reactant complex of the gas-phase abstraction MoH2(EtCp)2 + OH → MoH(EtCp)2 + H2O, doublet by PBE0-D3(BJ)//ωB97X-D3(BJ) (remark: not checked against measurements) => enthalpy minus the summed enthalpies of the isolated reactants, all at 298 K -132.1 kJ mol⁻¹
reactant complex of the gas-phase oxidative addition Rh(hfac)(CO) + CH3CH2I → Rh(C2H5)(hfac)I(CO), singlet; hfac: hexafluoroacetylacetonate by PW6B95-D3(BJ)//ωB97X-D3(BJ) (remark: not checked against measurements) => enthalpy minus the summed enthalpies of the isolated reactants, all at 298 K -131.3 kJ mol⁻¹